With HISS, we obtain for a neutral Pt-on-Se antisite (site 3 of 4) in a sheet of Hf2PtSe4Te2 (27-atom cell) (remark: doubtful) an electron affinity of 4.79 eV.
Calculations on the point defect Sb_Se in a sheet of Mg₂SeI₂ (1 in 7) with r2SCAN meta-GGA yield an electron affinity of 5.00 eV.
Calculations on a sheet of SnGeBi4Se8 [Cm] (1 layer) with HSE06+D3(BJ) (remark: doubtful) yield an electron affinity of 5.75 eV.
Calculations on Ti substituting for In in a sheet of InCl3 (1 in 8) with HSE03 yield an electron affinity of 4.52 eV.